Computed values

r2SCAN with semicore states predicts that an O atom (bonded to 3 Ga at 1.87 to 1.94 Å) in non-crystalline Ga-Zn oxide of metal composition Ga:Zn = 2:1 (undefected host, quenched structure no. 6) (remark: such values missed their lab check; a learned potential made the glass) has a quadrupole coupling C_Q of ¹⁷O of 6.24 MHz.

PBEsol ΔSCF on r2SCAN+rVV10 geometries gives a Zr atom (bonded to 4 N, and to 3 N of the surface) of intact adsorbed Zr(NMe2)4 on pristine β-Si3N4(0001) (at a coverage of 0.67/nm²) (remark: its lab check passed, but had no case like this; the surface is metastable, as it has a lower form; partly dissociated, with a bond stretched by over 18%; its calibration, in a metal, may not carry over; less sure for a transition metal in a compound) a core-level Zr 3d5/2 binding energy (from the vacuum level of the adsorbate-free surface, calibrated to one measured line) of 186.72 eV.

r2SCAN molecular dynamics predicts that the recoil ejection of HfF4 from the surface of initially bare monoclinic HfO2(-111), then modified (O replaced by 2 F: 5.3 per nm²) (kick along the outward normal to the group HfF4 as a whole with ligands that it shared with its neighbours, which has 3 Hf-O, 1 Hf-F and 4 F-Hf bonds to the surface and whose Hf lies 1.86 Å below the highest atom, 1.31 nm² cell at 0 K, one trajectory after a recoil of 15.76 eV) (remark: may be off, as the trajectory didn't conserve energy well) has a gain in potential energy (at 15.62 fs) of 1.87 eV, a gain in potential energy (at 34.13 fs) of 3.51 eV, a gain in potential energy (at 52.71 fs) of 5.46 eV, a gain in potential energy (at 76.64 fs) of 8.59 eV, a gain in potential energy (at 103.64 fs) of 9.24 eV and a gain in potential energy (at 133.47 fs) of 9.69 eV.

LAK on r2SCAN geometries predicts that a Ga atom (bonded to 4 O; 3.86 Å from the defect) at an O vacancy (charge +2; the missing O was bonded to 1 In and 2 Ga; nearest metals Ga at 2.0 Å, In at 2.0 Å, Ga at 3.0 Å, Ga at 3.1 Å and Ga at 3.5 Å) in amorphous In-Ga-Zn oxide (In:Ga:Zn = 2:3:1) (remark: such values missed their lab check; a learned potential made the glass) has a quadrupole coupling C_Q of ⁷¹Ga of 26.8 MHz.

r2SCAN + a Boltzmann size-effect model gives Ir3Li [Imm2, #44] (single-crystalline, (110) top surface, in-plane current with I ⟂ [001], specularity parameter p = 0 at all surfaces) (remark: not checked against measurements; its bulk resistivity comes from a calculation that missed its lab check) a thin-film resistivity at 295 K (5 nm thick) of 33.3 μΩ cm, a thin-film resistivity at 295 K (10 nm thick) of 27.4 μΩ cm and a thin-film resistivity at 295 K (20 nm thick) of 24.4 μΩ cm.

rev-vdW-DF2 gives the band of the Ru-C stretch of CH bonded to two C and Ru (mixed with the skeletal bend at CH bonded to two C and Ru; the lower in wavenumber of 2 such; 2 modes per cell) at the reacting site after the step RuCp2 → Ru(C5H5)* + C5H5* on clean Ru(0001) surface (cell covering 1.0 square nanometres) (remark: the product may have lower forms) a mean length of the stretching bonds of 2.279 Å.

RPBE on r2SCAN+rVV10 geometries gives a shorted parallel-plate capacitor made of (0001)-oriented WZ Zn0.67Mg0.33O and (111)-oriented, vanadium-terminated VN electrodes (8 cation monolayers, zigzag-chain minority-cation order, rs-VN epitaxially strained to the film, single-domain state) (remark: the same calculation in HSE06 missed its lab check; an electrode reconstructed; an interface reacted; carriers spilled into the film in r2SCAN+rVV10, so barriers and fields reflect a pinned band edge, not the interface) an electron barrier (interface that the polarization points away from) of -1.18 eV, an electron barrier (interface that the polarization points toward) of 0.32 eV, a hole barrier (interface that the polarization points away from) of 2.98 eV and a hole barrier (interface that the polarization points toward) of 1.48 eV.

LAK ΔSCF on r2SCAN geometries gives the O atom (of those within 4 Å) whose 1s level changes most at an O vacancy holding one H (charge -1; with two electrons trapped on metals) in amorphous InGaZnO4 of low density (5.24 g/cm³) (remark: not checked against measurements; a learned potential made the glass; some sites may ionize in a larger cell; some sites include a lasting rearrangement of the glass; most sites are probably less stable than at charge +1) a scatter (1σ) of the core-level O 1s binding-energy shift (over 30 sites) of 0.43 eV.

RPBE on rescaled rev-vdW-DF2 geometries predicts that the Rh_Si defect 3.0 Å beneath the Co/Si-terminated (100) surface of CoSi (remark: the same calculation in rev-vdW-DF2 missed its lab check on pure metals; the clean slab may be magnetic) has a substitution energy (Rh taken from solid Rh, Si returned to solid Si) of 2.03 eV.

r2SCAN gives Co on Al's site in NbAl3 [I4/mmm] (the lowest of the inequivalent sites) (remark: not checked against measurements) a solution energy (against bulk Co and bulk Al) of 1.11 eV.

ωB97X-D3(BJ) predicts that the transition state of the gas-phase oxidative addition Rh(hfac)(CO)2 + N2H4 → Rh(hfac)(NH2)2(CO)2 (singlet path; hfac: hexafluoroacetylacetonate) (remark: spin-contaminated) has a N-N distance (breaking bond) of 2.10 Å, a N-N Mayer bond order (breaking bond) of 0.55, a Rh-N distance (shorter forming bond) of 1.97 Å, a Rh-N Mayer bond order (shorter forming bond) of 0.75, a Rh-N distance (longer forming bond) of 2.18 Å and a Rh-N Mayer bond order (longer forming bond) of 0.62.

rev-vdW-DF2 predicts that SiCl3OH/Si-terminated Mo3Si(110) with an O precoverage of 11.8 nm⁻² (1.35 nm² of surface per periodic cell) (remark: the surface itself rearranges; it may split as it lands; the layer has a lower arrangement that the search missed) has a shortest bond from adsorbate O to surface Si of 1.86 Å, a O-H bond length within the adsorbate of 1.03 Å, a O-Si bond length within the adsorbate of 1.70 Å and a longest Si-Cl bond length within the adsorbate of 2.03 Å.